Simulation summary

r2SCAN+rVV10 with HSE06 band edges run on zircon-type YVO4 (110)/wurtz-stannite Cu2HgSiS4 (110) heterojunction finished: VBO (YVO4 relative to Cu2HgSiS4) = -3.07 eV, CBO (YVO4 relative to Cu2HgSiS4) = -0.252 eV
r2SCAN+rVV10 with HSE06 band edges run on rhombohedral CaCO3 (0001)/hexagonal WSe2 (0001) heterojunction finished: VBO (CaCO3 relative to WSe2) = -1.93 eV, CBO (CaCO3 relative to WSe2) = 3.78 eV
r2SCAN+rVV10 with HSE06 band edges run on Fm-3m CdF2(110) on P3221 SiO2(10-10) finished: VBO (CdF2 relative to SiO2) = -1.87 eV, CBO (CdF2 relative to SiO2) = -4.51 eV
r2SCAN+rVV10 with HSE06 band edges run on cubic Na2S (111)/cubic Si (111) heterojunction finished: VBO (Na2S relative to Si) = -2.39 eV, CBO (Na2S relative to Si) = 0.0765 eV